Simulation summary

- In2SSe2 (Cc): PET-OMAD-S+D3(BJ) (machine-learned potential) frequency of the lowest Γ-point optical mode (negative values denote imaginary frequencies) 37.29 cm^-1
- ZrSn2SSe5 (P3m1), at the lattice parameters of TiSn2SSe5: rVV10 frequency of the lowest Γ-point optical mode (negative values denote imaginary frequencies) 22.46 cm^-1
- Sc3Zn2Ga (P-3m1), +1.6% biaxial strain in the (0001) plane: hybrid DFT (HSE06) frequency of the lowest Γ-point optical mode (negative values denote imaginary frequencies) 105.3 cm^-1
- intermetallic Ta2PtTi3 (R-3m): PET-OMat-S (machine-learned potential) frequency of the lowest Γ-point optical mode (negative values denote imaginary frequencies) 92.72 cm^-1
- ε-Ag3Sn, (001) plane strained biaxially by +2%: MACE-MPA-0 (machine-learned potential) frequency of the lowest Γ-point optical mode (negative values denote imaginary frequencies) 45.82 cm^-1
- Al2Se5 (I4/m), -0.5% biaxial strain in the (001) plane: DFT (r2SCAN) frequency of the lowest Γ-point optical mode (negative values denote imaginary frequencies) 95.70 cm^-1, mean electronic dielectric constant ε∞ 8.274, orientationally averaged refractive index in the long-wavelength limit 2.876, refractive index difference ne − no -0.731
- TiNiCuAl (F-43m), at 8 GPa: SevenNet-l3i5 (machine-learned potential) frequency of the lowest Γ-point optical mode (negative values denote imaginary frequencies) 149.8 cm^-1
- 8H-zinc sulfide, (10-10) plane strained biaxially by -2.4%: DFT (r2SCAN) frequency of the lowest Γ-point optical mode (negative values denote imaginary frequencies) 32.38 cm^-1